Calculated properties

r²SCAN gives orthorhombic BaZnSnS4 (space group Fdd2, No. 43) a shear modulus of elasticity of 18 GPa and a Young's modulus (Y) of 46 GPa.
r2SCAN+rVV10 gives orthorhombic KGd2CuSe4 (space group Cmcm, No. 63) a volume per atom of 25.7 Å^3/atom.
DD-RSH-CAM predicts that monoclinic Al2Si2O7 (space group C2/c, No. 15) has a calculated difference between the lowest direct and fundamental band gaps (E_dir − E_g) in DD-RSH-CAM of 0.00 eV.
r²SCAN predicts that MgZnGa (space group C2/m) has a magnetization M of 0.00 μB per atom.
r²SCAN predicts that the (101) surface of orthorhombic LuRuB2 (space group Pnma, No. 62) has an E_vac − E_F of 2.73 eV.
r2SCAN+rVV10 predicts that cubic Ba3BiO (space group Pm-3m, No. 221) has a theoretical density of 6.67 g/cm^3, a formation energy with respect to competing phases of 25 meV/atom, a cohesive energy of the solid of 4.17 eV per atom and an electronic density of states at the Fermi level N(E_F) of 0.53 per eV per atom.
HSE gives La3TiO6 (space group Cmc21) a ΔH_f of -3.40 eV per atom.
r²SCAN predicts that the (10-12) surface of CaZnSn (space group P63/mmc) has an E_vac − E_F of 3.39 eV.
r2SCAN+rVV10 predicts that tetragonal NaZnAs (space group P4/nmm, No. 129) has a magnetization M of 0.00 μB per atom.
r2SCAN+rVV10 gives orthorhombic CaIn2Se4 (space group Cccm, No. 66) a ΔH_f of -1.12 eV per atom.
r²SCAN predicts that orthorhombic YAl (space group Cmcm, No. 63) has a ΔH_f of -0.47 eV per atom.
r2SCAN+rVV10 predicts that a neutral Ga-site vacancy (VGa) in defect chalcopyrite cadmium gallium selenide (space group I-4, No. 82) (Ga-rich limit) has a formation energy E_f of 3.79 eV.